DD-PBE0 predicts that amorphous InGaZnO$_{4}$ (quenching rate = 270 K/ps) containing one interstitial N$_{2}$ molecule (mean over sites beside voids) (remark: a learned potential made the glass; not checked against measurements; a lower hop is often missed; one hop doesn't show how mobile it is) has a smallest site-to-site hopping barrier of N$_{2}$ (one hop, charge 0) of 1.93 eV.